Computed values

[DFT (LDA)] ordered TaMo0.5W0.5N2 (P-6m2, #187), 2/2 SL: near-Fermi-level density of states (DOS, window half-width ≈ 0.4 eV) = 0.399 states/eV per atom
[DFT-r2SCAN] ordered Ta0.5Nb0.5Re (C2/m, #12): ρ = 16.62 g cm⁻³, average nearest-neighbour interatomic distance = 2.742 Å, lattice constant a = 5.552 Å, unit-cell parameter b = 8.930 Å, c lattice constant = 2.773 Å, β (conventional cell) = 110.0 degrees
[GLLB-SC] ordered In0.5Ga0.5S0.5Se0.5, two-dimensional crystal: computed band gap Eg = 2.42 eV
[PET-MAD-S 1.6 (machine-learned potential)] ordered ZrMo0.5W0.5N2 (P-6m2, #187), 1/1 SL: ΔHf = -0.95 eV atom⁻¹